Simulation summary

We ran r2SCAN-D4//ωB97X-D3(BJ) on the gas-phase ligand exchange Ni(acac)2 + BH3 → NiH(acac) + BH2OC(CH3)(CHC(CH3)(O)) (acac: acetylacetonate) (remark: not checked against measurements; a ground state's spin is unsure) and found that its ΔH_rxn at 298 K is -6.0 kJ/mol.